When a Si dangling bond (backed by three C) near the interface of SiO2 on 4H-SiC(11-20) (0.8 Å into the 4H-SiC from interface 2, total charge 0, reaction: Si-H → bare Si + H in a nearby bond) is calculated with RPBE + transition-state theory with a kT/h prefactor (remark: one path at one site in one model; the bonds that change differ from those named; an end point may not be fully relaxed; a higher saddle may be missing; more than one step, with one saddle converged; the same calculation in HSE06 missed its lab check), the log10 of the zero-point-corrected forward rate per second (at 125 °C) is -36.8 and the log10 of the zero-point-corrected forward rate per second (at 400 °C) is -16.3. We ran HISS + transition-state theory with a kT/h prefactor on a Si-centred dangling bond with O₂Si back-bonds near the interface of SiO2 on Si(001), model #2 (0.9 Å into the amorphous SiO2 from interface 1, total charge 0, reaction: Si-H → H in one of that atom's back bonds) (remark: one path at one site in one model; the bonds that change differ from those named; a lower spin state wasn't relaxed; the same calculation in HSE06 missed its lab check) and found that its log10 of the zero-point-corrected forward rate per second (at 125 °C) is -20.4, its log10 of the zero-point-corrected forward rate per second (at 400 °C) is -6.6, its log10 of the zero-point-corrected reverse rate per second (at 125 °C) is -4.7 and its log10 of the zero-point-corrected reverse rate per second (at 400 °C) is 2.8.